Calculated properties

AlN, O–Ti complex (O$_{N}$–Ti$_{Al}$), charge -1, spin 3/2, about C1 symmetry, nucleus: Al with 4 N at 1.85 to 1.90 Å, 5.23 Å from the atom with the most spin; PBEsol on HSE06 geometries (remark: the isotropic part lacks core polarization); ²⁷Al Fermi contact coupling A$_{iso}$: 18.9 MHz; b(²⁷Al) = (A$_∥$ − A$_{iso}$)/2: 0.72 MHz
alpha-Al2O3 (R-3c), F on O's site next to Hf on Al's site, charge -1, spin 1/2, about C1 symmetry, nucleus: Al with 5 O at 1.89 to 2.05 Å, 3.05 Å from the atom with the most spin; DD-PBE0 on HSE06 geometries (remark: the isotropic part lacks core polarization); ²⁷Al Fermi contact coupling A$_{iso}$: -103 MHz; b(²⁷Al) = (A$_∥$ − A$_{iso}$)/2: -3.10 MHz
3C-SiC (F-43m), Al on Si's site next to B on C's site, 3C polytype, charge -1, spin 1/2, about C3v symmetry, nucleus: Al with 3 C at 1.96 Å and 1 B at 2.13 Å, part of the defect, 2.13 Å from the atom with the most spin; PBEsol on HSE06 geometries (remark: the isotropic part lacks core polarization); ²⁷Al Fermi contact coupling A$_{iso}$: 63.3 MHz; b(²⁷Al) = (A$_∥$ − A$_{iso}$)/2: 25.2 MHz
rutile GeO$_2$, Al–Al complex (Al$_{Ge}$–Al$_{Ge}$), charge -1, spin 1/2, about Cs symmetry, nucleus: Al with 6 O at 1.84 to 2.01 Å, part of the defect, 2.01 Å from the atom with the most spin; r2SCAN on HSE06 geometries (remark: the isotropic part lacks core polarization); ²⁷Al Fermi contact coupling A$_{iso}$: -12.2 MHz; b(²⁷Al) = (A$_∥$ − A$_{iso}$)/2: 0.53 MHz
monoclinic HfO2 (P21/c), Al on Hf's site next to Al on Hf's site, charge -1, spin 1/2, about C1 symmetry, nucleus: Al with 6 O at 1.87 to 2.03 Å, part of the defect, 1.92 Å from the atom with the most spin; HSE06 (remark: this charge is never the stable one; the isotropic part lacks core polarization); ²⁷Al Fermi contact coupling A$_{iso}$: -20.6 MHz; b(²⁷Al) = (A$_∥$ − A$_{iso}$)/2: 1.05 MHz
rutile (TiO$_2$), Al–F complex (Al$_{Ti}$–F$_{O}$), charge -1, spin 1/2, about C1 symmetry, nucleus: Al with 5 O at 1.87 to 1.95 Å and 1 F at 1.91 Å, part of the defect, 3.48 Å from the atom with the most spin; PBEsol on HSE06 geometries (remark: the isotropic part lacks core polarization); ²⁷Al Fermi contact coupling A$_{iso}$: 0.13 MHz; b(²⁷Al) = (A$_∥$ − A$_{iso}$)/2: 0.21 MHz
diamond-cubic Ge (Fd-3m), Al on Ge's site next to S on Ge's site, at the measured lattice, charge 0, spin 1/2, about C3v symmetry, nucleus: Al with 1 S at 2.41 Å and 3 Ge at 2.46 Å, part of the defect, 3.95 Å from the atom with the most spin; r2SCAN on HSE06 geometries (remark: the cell is far too small for this state; sensitive to the k-mesh; the isotropic part lacks core polarization); ²⁷Al Fermi contact coupling A$_{iso}$: 4.49 MHz; b(²⁷Al) = (A$_∥$ − A$_{iso}$)/2: 0.96 MHz